{"formula": "wurtzite ZnO with Li on 16.7% of the cation sites and B on 16.7% of the cation sites", "case": "stress-free, one quasi-random Zn32Li8B8O48 cell, single domain", "xc": "r²SCAN+rVV10", "remark": "this method missed its lab check", "piezoelectric modulus d33 [pm/V]": 16.0, "piezoelectric modulus d31 [pm/V]": -6.9, "piezoelectric modulus d15 [pm/V]": -10.2, "effective d33,f of a film clamped by its substrate, along c [pm/V]": 8.92}
{"formula": "Hf₀.₅Zr₀.₅O₂, polar orthorhombic phase (Pca21)", "case": "clamped to the polar phase's (001) plane at 0% biaxial strain, in its own lowest orientation, one quasi-random Hf16Zr16O64 cell", "xc": "DFT (PBEsol)", "remark": "not checked against measurements", "theoretical electronic band gap [eV]": 4.0}
{"formula": "the reaction Ir(chd)* + O* → Ir(cyclo[CH2CHCHCHCHCH])* + OH* on Ir(111)", "case": "chd: 1,3-cyclohexadiene", "xc": "rev-vdW-DF2", "remark": "this method missed its lab check", "E_act vs. separately adsorbed reactants [eV]": 1.16}
{"formula": "SiCl₂ on amorphous Al₂O₃ with 7.2 OH/nm²", "case": "coverage 0.90 per nm², intact", "xc": "r²SCAN+rVV10", "remark": "one small patch, and a learned potential made the glass; the surface is metastable, as it has a lower form; at best metastable, as a reacted form is lower in r2SCAN+rVV10; a bond of the surface opens", "d_min(Si_ads-O_surf) [Å]": 1.81, "min. d(H···Cl), H-bond with surface O-H as the donor [Å]": 2.45, "maximum change in Si–Cl bond length upon adsorption [Å]": 0.130}
{"formula": "Al(CH₃)F₂/γ-TiAl(110) (Al-terminated)", "xc": "rev-vdW-DF2", "zero-point energy change on adsorption (ΔZPE) [eV]": 0, "net charge of the adsorbed species by Bader analysis [e]": -1.01, "adsorption-induced work function change at a coverage of one adsorbate per 1.37 nm² [eV]": 0.24, "highest harmonic vibrational frequency of the adsorbate [cm-1]": 2998}
{"formula": "RP-structured Ba₂ZrO₄", "case": "(001) film at +2% biaxial strain, space group P42/ncm, the ideal Ruddlesden-Popper cell's axes a ≤ b", "xc": "DFT-LDA", "remark": "the same calculation in r2SCAN+rVV10 missed its lab check; r2SCAN+rVV10 missed a lab check of how strain shifts anatase's soft mode", "ω_soft (E ∥ a) [cm-1]": 98, "soft-mode frequency ωs in the b direction [cm-1]": 98, "c-axis soft-mode frequency [cm-1]": 161, "relative contribution of the soft mode to the lattice dielectric constant along a": 0.29, "soft-mode fraction of the ionic dielectric constant along b": 0.29, "relative weight of the soft mode in the phonon part of the permittivity (E ∥ c)": 0.45}
{"formula": "gadolinium substituted for hafnium at the head-to-tail 90° domain wall on the (011) plane of HfO₂ (space group Pca2_1)", "case": "a twin that exchanges b and c, by the operation (a,c,b), charge -1, defect at (0.5, 0.5, 0) of the non-polar parent's cell, one defect per 74 Å² of wall, wall moving with oxygen staying in its cation tetrahedron", "xc": "r²SCAN+rVV10", "remark": "not checked against measurements; the periodic cell distorts the wall's potential step; the wall slides freely from some places; uncorrected for its images' field, which can attract the wall", "migration barrier for the domain-wall step through the defect, easier direction [eV]": 0.014, "activation energy of the single wall step that crosses the defect, taken in the harder direction [eV]": 0.170, "largest overall uphill energy for the domain wall to get past the defect, easier of the two directions [eV]": 0.263, "overall barrier to wall passage through the defect, higher-barrier direction [eV]": 0.294}
{"formula": "4-layer stack of InSe in AbbA BaaB AccA CaaC stacking", "case": "sites lettered from the bottom, anions in capitals", "xc": "r²SCAN+rVV10", "remark": "not checked against measurements", "valence band maximum with respect to the top-side vacuum level, at 0.11 of the Γ→K distance [eV]": -5.735, "layer-resolved VBM weight (layer 1, numbered bottom to top) [%]": 15, "layer-resolved VBM weight (layer 2, numbered bottom to top) [%]": 36, "layer-resolved VBM weight (layer 3, numbered bottom to top) [%]": 35, "layer-resolved VBM weight (layer 4, numbered bottom to top) [%]": 14, "Γ-point CB edge position vs. top vacuum level [eV]": -4.547}
{"formula": "Rh", "sg": "Fm-3m, No. 225", "case": "freestanding 0.66-nm-thick (111)-oriented thin film, 3 atomic layers, with 8 O atoms/nm² adsorbed in an ordered layer on the top face, 300 K, current along [1-21]", "xc": "RPBE on rescaled r²SCAN geometries", "remark": "not checked against measurements; functionals differ widely on its moments", "ballistic conductance per unit width G/W [G₀/nm]": 12.4, "specific ballistic conductance Gb/A [×10¹⁵ S/m²]": 1.44, "ballistic G/A as a fraction of the bulk value": 0.640, "conductivity ratio σ/σ_bulk assuming equal, constant relaxation times": 0.362, "G↑/(G↑ + G↓) in the ballistic limit (↑ = majority spin) [%]": 52, "ballistic conductance normalized to the clean-film value in the same crystallographic direction": 0.730}
{"formula": "amorphous InGaZnO4", "case": "O atom (bonded to 1 In, 1 Ga and 2 Zn; 3.45 Å from the defect) at an O vacancy (charge +2; the missing O was bonded to 1 In, 1 Ga and 1 Zn; nearest metals In at 2.1 Å, Zn at 2.2 Å, Ga at 2.4 Å, Zn at 2.9 Å and Zn at 3.0 Å)", "xc": "HSE06 on r²SCAN geometries", "remark": "such values missed their lab check; a learned potential made the glass; the sign means little, as η is near 1", "¹⁷O quadrupolar coupling constant C_Q [MHz]": 1.08}
{"formula": "aqueous [CdF₃(H₂O)₃]⁻ ion", "case": "octahedral, singlet", "xc": "B3LYP-D4/C-PCM with 12 explicit outer waters", "d_avg(Cd–F) [Å]": 2.274, "mean cadmium–oxygen distance for inner-sphere water ligands [Å]": 2.358, "number of H-bonds donated by the solute to the outer waters": 6, "number of hydrogen bonds donated to the solute by outer-shell water molecules": 9}
{"formula": "the aqueous oxidation of the Si-Ge bond of SiH2(OH)-Ge(SiH3)3 (a cluster model of SiGe) by H2O2", "case": "3 further explicit waters, etchant at 1 mol/L, multistep oxidation", "xc": "ωB97M-V/C-PCM//B3LYP-D4", "remark": "this method missed its lab check; ωB97M-V's barriers for Ge and SiGe are far above those from measured etch rates", "Gibbs free energy barrier at 25 °C (largest rise from the reactants or any preceding minimum) [kJ/mol]": 91.7, "base-10 logarithm of the per-bond Eyring rate in s⁻¹ at 25 °C and an etchant concentration of 1 mol L⁻¹": -3.3}
{"formula": "substitutional Si on W sites at the (114)[1-10] symmetric tilt grain boundary of C11b-WSi₂", "case": "substituting for W 2.5 Å from the boundary plane, one antisite atom per 0.82 nm²", "xc": "DFT (r2SCAN)", "remark": "not checked against measurements", "ΔE_seg from a substitutional site in bulk WSi₂ (negative = attractive) [eV]": -1.93}
{"formula": "amorphous WO₃ with an OH density of 4.1 nm⁻², as a model of native W oxide", "case": "reaction O-H* + Ru(EtCp)2 → O-Ru(EtCp)* + EtCpH (Ru(EtCp)2 = bis(ethylcyclopentadienyl)ruthenium) at a full inhibitor layer of butylphosphonic acid (bound by BuPO3H2 + OH* → PC4H10O3* + H2O; 1.4 per nm²), less one molecule per cell,, 1.46 nm² cell", "xc": "optB88-vdW//r²SCAN+rVV10", "remark": "not checked against measurements; one patch of a glass that a learned potential made; the separated products may be too high", "ΔEr for non-interacting reactants going to non-interacting products [eV]": 0.27}
{"formula": "amorphous Ga₂O₃ with an O vacancy", "case": "180-atom sample no. 7", "xc": "DD-PBE0 + transition-state theory with r²SCAN prefactors", "remark": "a learned potential made the glass; not checked against measurements; corrected for the glass's own relaxation", "log10 of the defect diffusion coefficient in cm²/s for charge state +2 at 100 °C": -23.5, "log10 of the defect diffusion coefficient in cm²/s for charge state +2 at 200 °C": -18.7, "log10 of the defect diffusion coefficient in cm²/s for charge state +2 at 300 °C": -15.5, "log10 of the defect diffusion coefficient in cm²/s for charge state +2 at 400 °C": -13.3}
{"formula": "electron-induced loss of a singly charged bromine cation from gas-phase CClBr₂ leaving neutral CClBr and 2 free electrons", "xc": "B2GP-PLYP-D3(BJ)//ωB97X-D3(BJ)", "remark": "not checked against measurements", "thermodynamic threshold (T = 0 K) [eV]": 13.98}
{"formula": "H interstitial near the amorphous HfO₂/amorphous Al₂O₃ interface", "case": "0.3 Å into the amorphous Al2O3 from interface 2, bonded to 1 O at charge +1, bonded to 2 Hf at charge -1", "xc": "HISS", "remark": "one site in one model; not converged with the cell's size; its depth differs with its charge; the same calculation in HSE06 missed its lab check", "effective correlation energy U_eff at charge state 0 [eV]": -4.12}
{"formula": "unsupported 6-cation-layer slab model of the brookite TiO₂ (001) surface", "case": "indexed on a 9.2 × 5.4 × 5.1 Å cell, with 2 HCl taken up on each face per 50 Å² cell", "xc": "LDA on r²SCAN+rVV10 geometries", "remark": "not checked against measurements; these methods wrongly put other TiO2 phases below rutile", "relative energy (bulk P42/mnm rutile plus free HCl at 0 K taken as zero) [meV per cation]": 62.8, "bulk energy difference ΔE (parent crystal minus P42/mnm rutile) [meV per cation]": -31.7}
{"formula": "initially clean monoclinic HfO₂(-111) with 1.5 O per nm² each replaced by 2 Cl", "case": "1.31 nm² cell", "xc": "r²SCAN+rVV10", "back-bond scission count per cell": 0.0}
{"formula": "single Cu adatom on the bare Ti termination of TiN(111)", "case": "unreacted with the surface", "xc": "r²SCAN+rVV10", "remark": "this method missed its lab check; the slab's magnetism may be an artefact", "−E_ads, relative to the free atom (positive for stable adsorption) [eV]": 3.82}
{"formula": "baddeleyite-type TiO2 with 5 Hf for Ti in 8 formula units", "case": "one quasi-random cell, stress-free, space group P1", "xc": "r²SCAN+rVV10", "remark": "not checked against measurements; the baddeleyite-type cell's phonons weren't tested", "smallest unit-cell parameter [Å]": 4.988, "intermediate lattice parameter [Å]": 5.067, "maximum cell edge length, max(a, b, c) [Å]": 5.190, "Vf.u. [Å^3]": 32.35, "maximum atomic displacement from ideal positions [Å]": 0.13}
{"formula": "gaseous TaCl3(OMe)", "case": "name: trichloro(methoxo)tantalum", "xc": "B2GP-PLYP-D3(BJ)//ωB97X-D3(BJ)", "remark": "not checked against measurements", "vertical ionisation energy (VIE) [eV]": 7.08, "adiabatic ionization energy (AIE) [eV]": 6.27, "VEA [eV]": 0.68, "EA_ad [eV]": 1.49, "vertical electron detachment energy of the anion [eV]": 2.25}
{"formula": "hydroxylated (101) surface of α-cristobalite SiO₂, 4.9 OH nm⁻², all single silanols", "case": "reaction O-Hf(NEt2)3* + H → O-Hf(NEt2)2(NEtCHMe)* + H2 (hydrogen abstraction by a radical; following O-H* + Hf(NEt2)4 → O-Hf(NEt2)3* + HNEt2; the grafted Hf is bonded to one O and one OH of the surface), 1.63 nm² cell", "xc": "r²SCAN+rVV10", "remark": "not checked against measurements; no saddle was found", "Ea (relative to the path's starting point) [eV]": 0.00, "ΔE‡_overall, largest rise from any state to a subsequent one, desorption step included [eV]": 0.05}
{"formula": "bare Ru(0001)", "case": "band of the torsion of CH3 bonded to N (mixed with the skeletal bend at N bonded to two C, Hf and Ru; rock of CH3 bonded to N; the higher in wavenumber of 2 such; one mode per cell) at the reacting site after the step Hf(NMe2)4 → Hf(NMe2)3* + NMe2*, 1.0 nm² cell", "xc": "r²SCAN+rVV10", "remark": "the product may have lower forms", "assigned motion's contribution to the vibrational band [%]": 20}